First-principles data

compound; symmetry; system; functional; remark; result
AlFeO₃PSr₂; P4/nmm; -; r2SCAN meta-GGA; -; magnetic moment 0.00 μB per atom
Be₂CuGaTe₄; I-42m; -; AMSET without the carriers' screening of phonons (r2SCAN's bands fitted to HSE06's, with spin-orbit coupling); -; "relative contribution of polar optical phonons to electron scattering in the pure crystal at 900 K 97 %; thermoelectric power factor (PF) anisotropy ratio, best/worst axis, with electron doping optimised for the best axis (AMSET, T = 900 K) 1.1; maximum n-type power factor along the best axis at 900 K (AMSET) 12.9 μW/(cm K²); n-type electrical conductivity from AMSET at a carrier density of 10¹⁹ cm⁻³ and T = 900 K 85 S/cm; μe (n = 10¹⁹ cm⁻³, 900 K, AMSET) 53 cm²/(V s)"
BiCaLaO₆Sr; Pc; -; r2SCANh; -; magnetic moment 0.00 μB per atom
NiGeF6; R-3; -; r2SCAN meta-GGA; -; volume per atom 11.4 A^3/atom
GePd₅; C2/m; -; r2SCAN meta-GGA; -; magnetic moment 0.00 μB per atom
SrGa4Se7; Pc; -; r2SCAN+rVV10; -; "ρ 4.84 g/cm^3; E_hull (compound itself excluded from the hull) 30 meV per atom; crystal binding energy relative to isolated atoms 3.71 eV per atom"
In₃Mg₂Pd₃; P6₃/mcm; -; r2SCAN meta-GGA; -; volume per atom 18.5 A^3/atom
La6ZnSi2; Immm; (011) surface; r2SCAN meta-GGA; -; E_surf 0.86 J m⁻²
Ag2ZnSnS4; I-4; -; r2SCAN meta-GGA; -; E_form -0.50 eV per atom
Ag₁₀Al₂La; Fmmm; -; r2SCAN meta-GGA; -; K0 94 GPa
Cu2HgSiTe3S; Cm; -; r2SCAN+rVV10; -; magnetic moment 0.00 μB per atom
H₆LaPd₃(10-17); R3; -; r2SCAN+rVV10; -; E_surf 0.89 J m⁻²
As₂BK₃; C2/c; -; rev-vdW-DF2; -; magnetic moment 0.00 μB per atom
Li₅O₅Re(20-1); C2/m; -; r2SCAN meta-GGA; may be polar; E_surf 1.07 J m⁻²
ScHfSbO6; P312; -; r2SCAN meta-GGA; -; "modulus of elasticity in shear 88 GPa; Young's modulus 225 GPa"
STb; Pm-3m; wavelength: 633, thickness: 10; PBEsol, from the optical spectrum; -; Drude plasma frequency 5.40 eV